We ran PET-OMat-S (machine-learned potential) on the V-Al compound V3Al [Pm-3n] and found that its volume is 13.9 A^3/atom. We ran PET-OMAD-S (machine-learned potential) on the W-Ir compound WIr5 [Cmmm] and found that its volume is 14.3 A^3/atom.